Computed values

RbHgBi [P63/mmc] was studied in HSE06 with spin-orbit coupling, where its HSE06+SOC band gap equals 0.85 eV and its topologically nontrivial band gap calculated with HSE06 equals 0.85 eV.
Within HSE06 with spin-orbit coupling, Sr2Pb [Pnma] is found to have a HSE06+SOC band gap of 0.10 eV, a signed inversion gap at the HSE06 level (positive if normal, negative if inverted) of 0.10 eV and a topologically nontrivial band gap calculated with HSE06 of 0.00 eV.
Within HSE06 with spin-orbit coupling, BiTe2Tl [R-3m, rhombohedral] is found to have a HSE06+SOC band gap of 0.06 eV, a signed inversion gap at the HSE06 level (positive if normal, negative if inverted) of -0.29 eV and a topologically nontrivial band gap calculated with HSE06 of 0.00 eV.
Ag2BiCs [R-3m, rhombohedral] was studied in HSE06 with spin-orbit coupling, where its HSE06+SOC band gap equals 0.00 eV and its topologically nontrivial band gap calculated with HSE06 equals 0.00 eV.
Br2PbSn [R-3m, rhombohedral] was studied in HSE06 with spin-orbit coupling, where its HSE06+SOC band gap equals 0.36 eV and its topologically nontrivial band gap calculated with HSE06 equals 0.36 eV.
Within HSE06 with spin-orbit coupling, PoSb2Sn2Te4 [P-3m1, trigonal] is found to have a HSE06+SOC band gap of 0.13 eV, a signed inversion gap at the HSE06 level (positive if normal, negative if inverted) of -0.22 eV and a topologically nontrivial band gap calculated with HSE06 of 0.13 eV.
Within HSE06 with spin-orbit coupling, AuS2Tl [I-42d, tetragonal] is found to have a HSE06+SOC band gap of 0.12 eV, a signed inversion gap at the HSE06 level (positive if normal, negative if inverted) of -1.01 eV and a topologically nontrivial band gap calculated with HSE06 of 0.12 eV.
SrCd2Bi2 [P-3m1] was studied in HSE06 with spin-orbit coupling, where its HSE06+SOC band gap equals 0.00 eV, its signed inversion gap at the HSE06 level (positive if normal, negative if inverted) equals -0.81 eV and its topologically nontrivial band gap calculated with HSE06 equals 0.00 eV.
At6K2Pt [I4/mmm, tetragonal] was studied in HSE06 with spin-orbit coupling, where its HSE06+SOC band gap equals 0.00 eV, its signed inversion gap at the HSE06 level (positive if normal, negative if inverted) equals -0.14 eV and its topologically nontrivial band gap calculated with HSE06 equals 0.00 eV.
Cl6NiRb2 [I4/mmm, tetragonal] was studied in HSE06 with spin-orbit coupling, where its HSE06+SOC band gap equals 0.98 eV and its signed inversion gap at the HSE06 level (positive if normal, negative if inverted) equals 1.08 eV.
Within HSE06 with spin-orbit coupling, NaLi2Ir [Fm-3m] is found to have a HSE06+SOC band gap of 0.09 eV and a signed inversion gap at the HSE06 level (positive if normal, negative if inverted) of -1.73 eV.
Within HSE06 with spin-orbit coupling, As2Pb2Sr [R-3m, rhombohedral] is found to have a HSE06+SOC band gap of 0.16 eV, a signed inversion gap at the HSE06 level (positive if normal, negative if inverted) of -0.23 eV and a topologically nontrivial band gap calculated with HSE06 of 0.16 eV.
Na3Au3Bi2 [R-3m] was studied in HSE06 with spin-orbit coupling, where its HSE06+SOC band gap equals 0.00 eV and its topologically nontrivial band gap calculated with HSE06 equals 0.00 eV.
Within HSE06 with spin-orbit coupling, Hg2Sb2HBr [R3m] is found to have a HSE06+SOC band gap of 0.40 eV.
Within HSE06 with spin-orbit coupling, LiYPtGe [F-43m] is found to have a HSE06+SOC band gap of 0.11 eV and a signed inversion gap at the HSE06 level (positive if normal, negative if inverted) of -0.46 eV.